At the PBE level, a (010)-oriented Sn₈CuAu surface (space group C222, orthorhombic) (12.2 Å film) shows a density of states within about 0.2 eV of the Fermi level of 0.514 states/eV per atom. According to optB88-vdW, As_{S} (next to 3 Ta) in MoTaS₂Se₂ (space group P3m1, trigonal) (1 in 8) has a density of states within about 0.4 eV of the Fermi level of 0.383 states/eV per atom. At the HSE03 level, tetragonal SrZrO3 (space group I4/mcm) shows a calculated band gap of 4.94 eV. At the PBEsol level, MgSiO₃ (space group C2/m, monoclinic) shows a shortest distance between two atoms of 1.599 Å.